First-principles data

Crystal	Space group	Theory	Result	experiment
ReNCl4	I4, tetragonal	r²SCAN+U+rVV10	density 4.20 g/cm³	-
KClO4	I4_1/a, tetragonal	r2SCAN meta-GGA	density 2.57 g/cm³; energy above competing phases 45 meV/atom; cohesive energy 2.97 eV/atom	KClO4 (orthorhombic, Pnma): density = 2.52 g/cm³
Ta5Re3Ni4	P4/mmm, tetragonal	r2SCAN meta-GGA	density 16.14 g/cm³; energy above competing phases 8 meV/atom; cohesive energy 7.16 eV/atom; states at Fermi level 0.33 per eV per atom	-
LiTi2S4	P-3m1, trigonal	r2SCAN meta-GGA	density 3.10 g/cm³; energy above competing phases 22 meV/atom; cohesive energy 4.83 eV/atom; states at Fermi level 0.51 per eV per atom	-
CrOCl	Pmmn	r²SCAN+U	density 3.46 g/cm³; energy above competing phases 15 meV/atom	density = 3.5 g/cm³
Ag3AuTe2	Pc, monoclinic	r²SCAN+rVV10	density 8.74 g/cm³; cohesive energy 3.11 eV/atom	Ag3AuTe2 (petzite, I4132): density = 9.214 g/cm³ (298 K, X-ray density)
Zr2FeNi3	R-3m	r2SCAN meta-GGA	density 8.08 g/cm³; energy above competing phases 82 meV/atom; cohesive energy 5.30 eV/atom; states at Fermi level 0.94 per eV per atom	-
NaMgBi	P4/nmm, tetragonal	r2SCAN meta-GGA	density 4.91 g/cm³; cohesive energy 2.22 eV/atom	-
PdTc(SO4)3	R-3, rhombohedral	r2SCAN meta-GGA	density 3.59 g/cm³; cohesive energy 4.41 eV/atom	-
ordered Hf0.75Ti1.25Al	P-3m1, trigonal	r2SCAN meta-GGA	density 6.91 g/cm³; cohesive energy 5.08 eV/atom; states at Fermi level 0.91 per eV per atom	-
alpha-PbF2	Pnma, orthorhombic	DFT (PBE)	density 8.00 g/cm³; energy above competing phases 22 meV/atom; cohesive energy 4.10 eV/atom	density = 8.445 g/cm³ (orthorhombic), cohesive energy = 244.2 kcal/mol, or 3.53 eV per atom (PbCl2 type)
Cr2O3F	Pmn2_1, orthorhombic	r²SCAN+U	density 4.74 g/cm³; energy above competing phases 20 meV/atom; states at Fermi level 0.19 per eV per atom	-
K3NiF6	C2/m	r²SCAN+U	density 2.90 g/cm³; energy above competing phases 15 meV/atom	-
Ti3Nb4C	C2/m, monoclinic	r²SCAN+rVV10	density 6.88 g/cm³; cohesive energy 6.41 eV/atom; states at Fermi level 1.10 per eV per atom	-
YTe	P6_3/mmc, hexagonal	DFT (PBE)	density 6.11 g/cm³; cohesive energy 4.66 eV/atom; states at Fermi level 0.42 per eV per atom	-
Rb2WBr6	P4/mnc, tetragonal	r²SCAN+U+rVV10	density 4.81 g/cm³; energy above competing phases -88 meV/atom	-
FeOF	P21/c	r²SCAN+U	density 4.58 g/cm³; energy above competing phases 14 meV/atom	FeOF (rutile, P42/mnm): density = 4.56 g/cm³ (X-ray density, X-ray cell)
NbI4	Cmc2_1, orthorhombic	r²SCAN+D4	density 5.30 g/cm³; energy above competing phases 6 meV/atom	density = 5.64 g/cm³ (α, X-ray density)
BiAsO4	C2/c	r2SCAN meta-GGA	density 8.48 g/cm³; energy above competing phases 144 meV/atom; cohesive energy 4.04 eV/atom	BiAsO4 (phase not stated): density = 7.14 g/cm³
TiCu2	I4/mmm, tetragonal	DFT (PBEsol)	density 7.49 g/cm³; states at Fermi level 0.57 per eV per atom	-
MnPSe4	I-4, tetragonal	r2SCAN meta-GGA	density 4.19 g/cm³; cohesive energy 3.09 eV/atom; states at Fermi level 0.064 per eV per atom	-
HfGeF8	Cccm, orthorhombic	r²SCAN+rVV10	density 5.06 g/cm³; energy above competing phases 14 meV/atom; cohesive energy 5.12 eV/atom	-
hexagonal ZrPt3	-	DFT (PBE)	density 16.94 g/cm³; cohesive energy 6.75 eV/atom; states at Fermi level 0.12 per eV per atom	-
Ti2MoGe6	C222, orthorhombic	r2SCAN meta-GGA	density 7.48 g/cm³; energy above competing phases 46 meV/atom; cohesive energy 4.55 eV/atom; states at Fermi level 0.28 per eV per atom	-